First-principles data

- wurtzite GaN [P6$_3$mc, #186], Ca$_{\mathrm{Ga}}$–Be$_{\mathrm{i}}$ complex, charge +1, C1 but nearly Cs symmetry, local vibrational mode: the 5th highest of 9 found about its light atoms, in a phonon gap: r2SCAN (remark: further local modes may be missing) fractional contribution of a nearby nitrogen atom to the kinetic energy of the mode (3rd highest of 3 such contributions) 0.07
- hexagonal La$_2$O$_3$, Al$_{\mathrm{La}}$–Hf$_{\mathrm{La}}$ complex, charge -1, C1 symmetry, local vibrational mode: the highest of 4 found about its light atoms, mainly a stretch of O-Al: r2SCAN squared amplitude of the normalised mass-weighted eigenvector on one O atom at a distance of 1.77 Å from the defect Al 0.55, KE(defect Al)/KE(mode) 0.37, squared amplitude of the normalised mass-weighted eigenvector on one O atom at a distance of 1.83 Å from the defect Al 0.03, squared amplitude of the normalised mass-weighted eigenvector on one O atom at a distance of 1.78 Å from the defect Al 0.03, polar angle θ of the displacement relative to c (defect Al) 87 °
- bixbyite In$_2$O$_3$ [Ia$\bar{3}$, #206], N$_{\mathrm{O}}$–Si$_{\mathrm{In}}$ complex, charge +4, C1 symmetry, local vibrational mode: the 2nd highest of 6 found about its light atoms, mainly a stretch of O-Si: r2SCAN (remark: the defect has a further local mode, which wasn't calculated) squared amplitude of the normalised mass-weighted eigenvector on one O atom at a distance of 1.61 Å from the defect Si 0.44, KE(defect Si)/KE(mode) 0.41, squared amplitude of the normalised mass-weighted eigenvector on one O atom at a distance of 1.64 Å from the defect Si 0.08, KE(defect N)/KE(mode) 0.04, vibration angle of the defect's Si atom from a ⟨110⟩ direction 17 °
- rhombohedral perovskite AlLaO$_3$, Mg$_{\mathrm{Al}}$–N$_{\mathrm{O}}$ complex, charge +4, C1 symmetry, local vibrational mode: the 4th highest of 4 found about its light atoms, mostly of atoms other than the defect's N and Mg: r2SCAN (remark: may lie within the host's longitudinal optical band) squared amplitude of the normalised mass-weighted eigenvector on one O atom at a distance of 1.89 Å from the defect Mg 0.55, fraction of the mode's kinetic energy on a nearby O atom (larger contribution of 2 such atoms) 0.08, fraction of the mode's kinetic energy on a nearby O atom (smaller contribution of 2 such atoms) 0.08, KE(defect Mg)/KE(mode) 0.05, squared amplitude of the normalised mass-weighted eigenvector on one O atom at a distance of 1.90 Å from the defect Mg 0.03
- HfO2 [Pca21], Si on Hf's site next to Y on Hf's site, charge -1, C1 symmetry, local vibrational mode: the 3rd highest of 3, mainly a stretch of O-Si: r2SCAN (remark: may lie within the host's longitudinal optical band) fraction of the mode's kinetic energy on a nearby O atom (larger contribution of 2 such atoms) 0.28, fraction of the mode's kinetic energy on an O atom 1.68 Å from the defect's Si (larger fraction of 2 such atoms) 0.23, KE(defect Si)/KE(mode) 0.12, fraction of the mode's kinetic energy on a nearby O atom (smaller contribution of 2 such atoms) 0.08, mode kinetic energy fraction on O at 1.68 Å from the defect Si atom (lower value of 2 such neighbors) 0.07, squared amplitude of the normalised mass-weighted eigenvector on one O atom at a distance of 1.71 Å from the defect Si 0.02
- zincblende InP [F$\bar{4}$3m, #216], Be$_{\mathrm{In}}$–O$_{\mathrm{P}}$ complex, charge 0, C3v symmetry, local vibrational mode: the 3rd highest of 8: r2SCAN (remark: less sure, as it changed much with one k-point; may lie within the host's longitudinal optical band) KE(defect Be)/KE(mode) 0.54, kinetic energy fraction of the mode localised on the largest contributor of the 3 P neighbours at 2.17 Å from the defect Be 0.11, fraction of the mode's kinetic energy on a P atom 2.17 Å from the defect's Be atom (2nd largest fraction among 3 such atoms) 0.10, fraction of the mode's kinetic energy on a P atom 2.17 Å from the defect's Be atom (3rd largest fraction among 3 such atoms) 0.10, vibration angle of the defect's Be atom from a ⟨111⟩ direction 0 °
- bixbyite Y$_2$O$_3$, Si$_{\mathrm{Y}}$–V$_{\mathrm{O}}$ complex, charge -3, C1 symmetry, local vibrational mode: the only one, mainly a stretch of O-Si: r2SCAN squared amplitude of the normalised mass-weighted eigenvector on one O atom at a distance of 1.77 Å from the defect Si 0.68, KE(defect Si)/KE(mode) 0.19
- 2H-WS$_2$ [P6$_3$/mmc, #194], Mo$_{\mathrm{W}}$–H$_{\mathrm{i}}$ complex, 2H polytype, at the measured lattice, charge 0, Cs symmetry, local vibrational mode: the 3rd highest of 4, a bend or wag of H across its bond to S: r2SCAN KE(defect H)/KE(mode) 0.97, polar angle θ of the displacement relative to c (defect H) 88 °